Simulation summary

1. InZnPt2Sr in I-4m2, zinc-site copper, 1 of 5 replaced: vdW-DF3-opt1 density of states within about 0.4 eV of the Fermi level 0.432 states/eV per atom
2. Al11Sr3 in Immm, neutral aluminum vacancy (5-fold site), supercell size: 42 atoms: PBEsol density of states within about 0.4 eV of the Fermi level 0.407 states/eV per atom